crystal, symmetry, case, method, heat of formation [eV/atom], measured
Rb6AlSb3, "P21/m, no. 11", -, r²SCAN+rVV10, -0.57, -
Pt5Sn, "C2/m, no. 12", spin-unpolarized, DFT-r2SCAN, -0.22, -
Cs2TeOF4, "Cmcm, no. 63", -, r²SCAN+rVV10, -2.52, -
LiSn, "Fd-3m, no. 227", -, r²SCAN+rVV10, -0.16, LiSn (ζ): formation enthalpy -70.2 kJ/mol
ScNi3Zn9, "C2/m, no. 12", -, DFT-r2SCAN, -0.27, -
SrMg2Al2N4, Cm, -, r²SCANh, -1.26, -
Ba4Nb2O9, "P321, no. 150", -, DFT-HSE06, -3.00, -
Hf5Al2C3, "R-3m, no. 166", -, DFT-PBEsol, -0.79, -